First-principles data

Calculations on an extra F atom at the dangling bond of a C atom bound to three Si atoms near the interface in model 2 of SiO2 on the (0001) and (000-1) faces of 4H-SiC (1.0 Å into the 4H-SiC from interface 2, the C face, (000-1), of 4H-SiC against SiO2) with r2SCAN meta-GGA (remark: one site in one model; shallow levels aren't counted; a lower structure may be missing) yield a thermodynamically stable charge state over the entire 4H-SiC band gap of 0.00 e.